{"compound": "BeSiAsP", "space_group": "Cc", "system": "O atom occupying a P lattice site (OP)", "method": "HSE", "(0/+) CTL above the VBM [eV]": 1.15, "(0/+) CTL below the CBM [eV]": 0.56, "(-/0) CTL above the VBM [eV]": 1.23, "(-/0) CTL below the CBM [eV]": 0.48}